orthorhombic BaSr$_{2}$Pd in Cmcm, no. 63, (001) face, 10.4 Å film by r²SCAN+SOC => surface formation energy 0.36 J m-2
tetragonal AlB$_{2}$P$_{2}$As in I$\bar{4}$m2, no. 119, (100) face, 8.6 Å film by r2SCAN => surface formation energy 1.20 J m-2